First-principles data

a-InGaZnO₄ (low density, 5.53 g/cc), O atom (bonded to 1 In, 1 Ga and 1 Zn; 2.66 Å from the defect) at an O vacancy (charge +2; the missing O was bonded to 2 Ga and 1 Zn; nearest metals Ga at 1.8 Å, Zn at 2.0 Å, Ga at 2.1 Å, Ga at 3.3 Å and Ga at 3.7 Å) | r²SCAN (remark: such values missed their lab check; a learned potential made the glass) | ¹⁷O quadrupolar coupling constant C_Q -4.83 MHz | quadrupolar asymmetry 0.72